Within r²SCAN, ordered Cu2Si0.5Ge0.5S3 [Cm] (in the unit cell of Cu4SiGeSe6) is found to have a lowest optical phonon at the zone centre (negative if imaginary) of 23.53 cm⁻¹.

Within r²SCAN+D3(BJ), palladium dioxide [P-3m1] is found to have a lowest optical phonon at the zone centre (negative if imaginary) of 514.8 cm⁻¹.